KBiTe2 [R-3m]
functional: PBEsol on HSE06 bands+SOC
mean mobility of electrons over crystal directions at 300 K: 152.9 cm²/Vs
μ_e in the basal plane at 300 K: 209.4 cm²/Vs
electron mobility (∥ c, 300 K): 40.04 cm²/Vs

rutile SnO2 [P42/mnm], +2% biaxial strain in the (100) plane
functional: PBEsol on HSE06 bands+SOC
mean mobility of electrons over crystal directions at 300 K: 413.7 cm²/Vs
average electron mobility in the strained plane at 300 K: 446.5 cm²/Vs
electron drift mobility at 300 K, perpendicular to the strain plane: 348.0 cm²/Vs
observed: SnO2 (P42/mnm): electron mobility = 260 cm²/(V s) (single crystal, undoped)

Al2 As1 Ga1 P2 [#156], +2.25% biaxial strain in the (0001) plane
functional: PBEsol on HSE06 bands+SOC
mean mobility of electrons over crystal directions at 300 K: 442.9 cm²/Vs
average electron mobility in the strained plane at 300 K: 541.6 cm²/Vs
electron drift mobility at 300 K, perpendicular to the strain plane: 245.5 cm²/Vs
directionally averaged hole mobility at 300 K: 250.0 cm²/Vs
hole mobility at 300 K averaged over directions in the strained plane: 119.7 cm²/Vs
p-type carrier mobility at 300 K, perpendicular to the plane of applied strain: 510.6 cm²/Vs

half-Heusler NaMgP
functional: PBEsol on HSE06 bands+SOC
mean mobility of electrons over crystal directions at 300 K: 313.8 cm²/Vs
directionally averaged hole mobility at 300 K: 14.15 cm²/Vs

Al1 Ga2 N4 Sc1 [#25], +3% uniaxial strain along [100]
functional: PBEsol on HSE06 bands+SOC
mean mobility of electrons over crystal directions at 300 K: 870.0 cm²/Vs
electron mobility along the stress direction at 300 K: 1063 cm²/Vs
average μ_e perpendicular to the stress direction at T = 300 K: 773.3 cm²/Vs

Ge1 In1 Sb1 Se1 [#156]
functional: PBEsol on HSE06 bands+SOC
mean mobility of electrons over crystal directions at 300 K: 2832 cm²/Vs
μ_e in the basal plane at 300 K: 2375 cm²/Vs
electron mobility (∥ c, 300 K): 3745 cm²/Vs
directionally averaged hole mobility at 300 K: 638.7 cm²/Vs
hole mobility in the ab plane at 300 K: 306.5 cm²/Vs
μ_h (∥ c, 300 K): 1303 cm²/Vs

Al1 In1 N3 Sc1 [#156], +2% biaxial strain in the (0001) plane
functional: PBEsol on HSE06 bands+SOC
mean mobility of electrons over crystal directions at 300 K: 145.0 cm²/Vs
average electron mobility in the strained plane at 300 K: 151.7 cm²/Vs
electron drift mobility at 300 K, perpendicular to the strain plane: 131.7 cm²/Vs
directionally averaged hole mobility at 300 K: 78.80 cm²/Vs
hole mobility at 300 K averaged over directions in the strained plane: 39.20 cm²/Vs
p-type carrier mobility at 300 K, perpendicular to the plane of applied strain: 158.0 cm²/Vs

Mg1 Mo1 N2 [#194]
functional: PBEsol on HSE06 bands+SOC
mean mobility of electrons over crystal directions at 300 K: 157.5 cm²/Vs
μ_e in the basal plane at 300 K: 236.2 cm²/Vs
electron mobility (∥ c, 300 K): 0.005 cm²/Vs
directionally averaged hole mobility at 300 K: 516.8 cm²/Vs
hole mobility in the ab plane at 300 K: 651.1 cm²/Vs
μ_h (∥ c, 300 K): 248.0 cm²/Vs

Y2ScInN4 [P4mm], +1% biaxial strain in the (001) plane
functional: PBEsol on HSE06 bands+SOC
remark: doubtful
mean mobility of electrons over crystal directions at 300 K: 114.2 cm²/Vs
average electron mobility in the strained plane at 300 K: 170.7 cm²/Vs
electron drift mobility at 300 K, perpendicular to the strain plane: 1.192 cm²/Vs
directionally averaged hole mobility at 300 K: 78.51 cm²/Vs
hole mobility at 300 K averaged over directions in the strained plane: 104.1 cm²/Vs
p-type carrier mobility at 300 K, perpendicular to the plane of applied strain: 27.26 cm²/Vs

AlB3N4 [Cm]
functional: PBEsol on HSE06 bands+SOC
remark: doubtful
mean mobility of electrons over crystal directions at 300 K: 55.80 cm²/Vs
average μ_e perpendicular to the stress direction at T = 300 K: 51.41 cm²/Vs

Be1 Ge2 N4 Zn1 [#82]
functional: PBEsol on HSE06 bands+SOC
mean mobility of electrons over crystal directions at 300 K: 1104 cm²/Vs
μ_e in the basal plane at 300 K: 1114 cm²/Vs
electron mobility (∥ c, 300 K): 1083 cm²/Vs
directionally averaged hole mobility at 300 K: 99.89 cm²/Vs
hole mobility in the ab plane at 300 K: 104.2 cm²/Vs
μ_h (∥ c, 300 K): 91.32 cm²/Vs

SiP [R-3m], +1% biaxial strain in the (0001) plane
functional: PBEsol on HSE06 bands+SOC
mean mobility of electrons over crystal directions at 300 K: 213.8 cm²/Vs
average electron mobility in the strained plane at 300 K: 279.1 cm²/Vs

cubic ZnS, -1% uniaxial strain along [001]
functional: PBEsol on HSE06 bands+SOC
mean mobility of electrons over crystal directions at 300 K: 446.3 cm²/Vs
electron mobility along the stress direction at 300 K: 443.7 cm²/Vs
average μ_e perpendicular to the stress direction at T = 300 K: 447.7 cm²/Vs
directionally averaged hole mobility at 300 K: 47.76 cm²/Vs
hole mobility parallel to the applied stress at 300 K: 51.38 cm²/Vs
μ_p (⊥ stress, avg., 300 K): 45.95 cm²/Vs
observed: unstrained ZnS (sphalerite, F-43m): electron mobility = 180 cm²/(V s) (298 K); unstrained ZnS (β, zincblende, F-43m): hole mobility = 10 cm²/(V s)

Ge1 Si1 [#69], -1% biaxial strain in the (001) plane
functional: PBEsol on HSE06 bands+SOC
mean mobility of electrons over crystal directions at 300 K: 6156 cm²/Vs
average electron mobility in the strained plane at 300 K: 5271 cm²/Vs
electron drift mobility at 300 K, perpendicular to the strain plane: 7926 cm²/Vs
directionally averaged hole mobility at 300 K: 1485 cm²/Vs
hole mobility at 300 K averaged over directions in the strained plane: 1750 cm²/Vs
p-type carrier mobility at 300 K, perpendicular to the plane of applied strain: 955.6 cm²/Vs

Al2 Ga1 In1 Sb4 [#111]
functional: PBEsol on HSE06 bands+SOC
mean mobility of electrons over crystal directions at 300 K: 2871 cm²/Vs
μ_e in the basal plane at 300 K: 2660 cm²/Vs
electron mobility (∥ c, 300 K): 3294 cm²/Vs
directionally averaged hole mobility at 300 K: 467.7 cm²/Vs
hole mobility in the ab plane at 300 K: 459.7 cm²/Vs
μ_h (∥ c, 300 K): 483.9 cm²/Vs

Ge1 Hf1 O4 [#65], +3% biaxial strain in the (001) plane
functional: PBEsol on HSE06 bands+SOC
mean mobility of electrons over crystal directions at 300 K: 190.0 cm²/Vs
average electron mobility in the strained plane at 300 K: 160.8 cm²/Vs
electron drift mobility at 300 K, perpendicular to the strain plane: 248.2 cm²/Vs

Cd1 Se2 Zn1 [#160]
functional: PBEsol on HSE06 bands+SOC
remark: doubtful
mean mobility of electrons over crystal directions at 300 K: 721.7 cm²/Vs
μ_e in the basal plane at 300 K: 715.8 cm²/Vs
electron mobility (∥ c, 300 K): 733.7 cm²/Vs
average electron mobility in the strained plane at 300 K: 715.8 cm²/Vs
electron drift mobility at 300 K, perpendicular to the strain plane: 733.7 cm²/Vs
directionally averaged hole mobility at 300 K: 65.63 cm²/Vs

Zn2STe [R3m], +2% biaxial strain in the (10-10) plane
functional: PBEsol on HSE06 bands+SOC
mean mobility of electrons over crystal directions at 300 K: 429.2 cm²/Vs
average electron mobility in the strained plane at 300 K: 439.5 cm²/Vs
electron drift mobility at 300 K, perpendicular to the strain plane: 408.6 cm²/Vs
directionally averaged hole mobility at 300 K: 131.7 cm²/Vs
hole mobility at 300 K averaged over directions in the strained plane: 86.25 cm²/Vs
p-type carrier mobility at 300 K, perpendicular to the plane of applied strain: 222.7 cm²/Vs

tetragonal SiS2 [#122], -0.5% uniaxial strain along [100]
functional: PBEsol on HSE06 bands+SOC
mean mobility of electrons over crystal directions at 300 K: 134.6 cm²/Vs
electron mobility along the stress direction at 300 K: 122.9 cm²/Vs
average μ_e perpendicular to the stress direction at T = 300 K: 140.5 cm²/Vs
directionally averaged hole mobility at 300 K: 23.40 cm²/Vs
hole mobility parallel to the applied stress at 300 K: 24.73 cm²/Vs
μ_p (⊥ stress, avg., 300 K): 22.73 cm²/Vs

Al1 B1 P2 [#115], -1.5% uniaxial strain along [110]
functional: PBEsol on HSE06 bands+SOC
mean mobility of electrons over crystal directions at 300 K: 671.6 cm²/Vs
average μ_e perpendicular to the stress direction at T = 300 K: 807.3 cm²/Vs
directionally averaged hole mobility at 300 K: 704.5 cm²/Vs
hole mobility parallel to the applied stress at 300 K: 724.4 cm²/Vs

Cd1 Mg1 O2 [#166], +1% biaxial strain in the (0001) plane
functional: PBEsol on HSE06 bands+SOC
mean mobility of electrons over crystal directions at 300 K: 300.0 cm²/Vs
average electron mobility in the strained plane at 300 K: 281.7 cm²/Vs
electron drift mobility at 300 K, perpendicular to the strain plane: 336.5 cm²/Vs

InGaN2 [P3m1], -1% uniaxial strain along [0001]
functional: PBEsol on HSE06 bands+SOC
mean mobility of electrons over crystal directions at 300 K: 1807 cm²/Vs
electron mobility along the stress direction at 300 K: 1935 cm²/Vs
average μ_e perpendicular to the stress direction at T = 300 K: 1743 cm²/Vs
directionally averaged hole mobility at 300 K: 49.52 cm²/Vs
hole mobility parallel to the applied stress at 300 K: 34.72 cm²/Vs
μ_p (⊥ stress, avg., 300 K): 56.92 cm²/Vs

MgZrIrIn [F-43m], +3% biaxial strain in the (001) plane
functional: PBEsol on HSE06 bands+SOC
mean mobility of electrons over crystal directions at 300 K: 33.55 cm²/Vs
average electron mobility in the strained plane at 300 K: 30.75 cm²/Vs
electron drift mobility at 300 K, perpendicular to the strain plane: 39.14 cm²/Vs
directionally averaged hole mobility at 300 K: 76.36 cm²/Vs
hole mobility at 300 K averaged over directions in the strained plane: 78.42 cm²/Vs
p-type carrier mobility at 300 K, perpendicular to the plane of applied strain: 72.25 cm²/Vs

InAl2N3 [P3m1]
functional: PBEsol on HSE06 bands+SOC
mean mobility of electrons over crystal directions at 300 K: 858.8 cm²/Vs
μ_e in the basal plane at 300 K: 788.4 cm²/Vs
electron mobility (∥ c, 300 K): 999.5 cm²/Vs
electron mobility along the stress direction at 300 K: 999.5 cm²/Vs
average μ_e perpendicular to the stress direction at T = 300 K: 788.4 cm²/Vs
directionally averaged hole mobility at 300 K: 27.36 cm²/Vs